Computed values

RPBE gives the (100) surface of TiAl2 (Cmmm) (7.9 Å film) (remark: doubtful: it includes the strain energy of another functional's geometry) a surface energy of 1.61 J/m².